First-principles data

According to r²SCAN, tetragonal Ba4CuAgAu2O8 [I4/mmm] (at 2.5 GPa) has a V/N of 17 Å³/atom.
At the r²SCAN level, orthorhombic PbSe [Cmcm] (remark: doubtful: it includes the strain energy of another functional's geometry) shows a ΔEf of -0.7 eV per atom. When PbSe (Fm-3m) is measured, the formation enthalpy is -102.9 kJ/mol (298 K).
According to HSE06, trigonal PbBeZn2Se4 [P3m1] has a calculated energy band gap of 1.0 eV.
According to r²SCAN, monoclinic TiCr3C2N2 [C2/m] has a ΔEf of -0.5 eV per atom.